Computed values

When Hf3Pd2Al7 (space group R-3m) is calculated with r2SCAN, the absorption of a small sphere in water (400 to 700 nm) is 12 μm²/μm³ and the absorption of a small sphere in water (700 to 1350 nm) is 4.2 μm²/μm³.

When Ce3NbO7 (space group Cmcm) is calculated with r2SCAN+U, the magnetic moment is 0.0 μB per atom.